DFT results

| Compound | Symmetry | System | Theory | Result |
|---|---|---|---|---|
| MgLa2 | Cmcm, No. 63 | +0.5% (001) biaxial strain | DFT-r2SCAN | average DOS within approximately ±0.2 eV of the Fermi level 1.114 states/eV per atom; energy relative to the unstrained structure 0.267 meV/atom; half-trace of the in-plane stress tensor (compression negative) 0.277 GPa |
| La3YO | Pm-3m, No. 221 | under an applied pressure of 1.5 GPa | DFT-r2SCAN | average DOS within approximately ±0.2 eV of the Fermi level 0.773 states/eV per atom |
| MnZnGa | P4/nmm, No. 129 | - | DFT-HSE06 | average DOS within approximately ±0.2 eV of the Fermi level 0.343 states/eV per atom; DOS spin polarization near E_F -20.61 %; highest spin moment of any atom 4.241 Bohr magnetons |
| Ti3W5 | C2, No. 5 | - | DFT-PBEsol | average DOS within approximately ±0.2 eV of the Fermi level 0.941 states/eV per atom; G_H 82.81 GPa; Hill Young's modulus E_H 221.7 GPa; Poisson's ratio (Hill) 0.339; longitudinal sound velocity v_l (polycrystalline) 4.903 km/s; transverse wave speed c_T in a polycrystalline solid 2.421 km/s |
| ordered Si0.5Ge0.5 | R3, No. 146 | under an applied pressure of 7.5 GPa | GAM | average DOS within approximately ±0.2 eV of the Fermi level 0.106 states/eV per atom |
| MnIn | P6/mmm | +2% uniaxial strain along [11-20] | optB86b-vdW | average DOS within approximately ±0.2 eV of the Fermi level 1.234 states/eV per atom; DOS spin polarization near E_F -54.06 %; highest spin moment of any atom 3.176 Bohr magnetons |
| Co4ZrTaSi4 | Cmmm, No. 65 | -1.6% (001) biaxial strain | MS-B86bl | average DOS within approximately ±0.2 eV of the Fermi level 0.395 states/eV per atom; energy relative to the unstrained structure 10.10 meV/atom; half-trace of the in-plane stress tensor (compression negative) -7.901 GPa |
| TaNbWMo | I4/mmm, No. 139 | (001) biaxial strain, ε_∥ = -1.5%, ε_⊥ = 0 | r²SCAN+SOC | average DOS within approximately ±0.2 eV of the Fermi level 0.587 states/eV per atom; energy relative to the unstrained structure 13.53 meV/atom; half-trace of the in-plane stress tensor (compression negative) -8.966 GPa |